Calculated properties

At the r2SCAN+rVV10 level, an O atom (bonded to C and Si; one of 2 alike) of intact adsorbed Si(OEt)4 on fluorinated m-HfO2(-111) at a coverage of 18.3 F atoms nm⁻² (coverage 0.76 per nm²) (remark: the surface is metastable, as it has a lower form; a bond of the surface opens) shows an internuclear distance of the oxygen-carbon bond of 1.46 Å, an internuclear distance of the oxygen-silicon bond of 1.59 Å and a height z (z = 0 at the top heavy atom of the adsorbate-free surface) of 3.1 Å.